First-principles data

NbCoSn (F-43m) by r²SCAN → static ε_r 34.2
Fe₈Pt (#139) by r²SCAN → magnetization M 2.49 Bohr magnetons per atom
Li₆Mg₃Ga (#11) by r²SCAN → intrinsic resistivity at 300 K 21.9 μΩ·cm
Ti₂CSb (#194) by Eliashberg theory (on r2SCAN's linear response, with PBEsol's spin-orbit correction) → r2SCAN λ⟨ω²⟩ with spin-orbit correction where applied 560 meV², logarithmic average phonon frequency ω_log 20.2 meV
Zn₂PbGeAs₄ (#82) by HSE06 → computed energy band gap 0.31 eV
PaVO5 (Pbcm), (031) surface by r2SCAN+rVV10 → surface energy per unit area 0.86 J/m2
brannerite-type magnesium metavanadate, (112̄)-oriented surface by r²SCAN → surface energy per unit area 0.94 J/m2
Al₂Si₂O₇ (#15) by HSE06 → HSE06 differential Raman cross section per unit volume of the most intense peak above 50 cm⁻¹ 11.4 10⁻⁹ per cm and steradian, total Raman scattering efficiency above 50 cm⁻¹ (HSE06, LO modes excluded) 48.2 10⁻⁹ per cm and steradian, integrated intensity of the strongest Raman mode normalized to the total spectral area, calculated with HSE06 24 %, HSE06 maximum zone-center phonon frequency without the non-analytical term correction 1135 cm^-1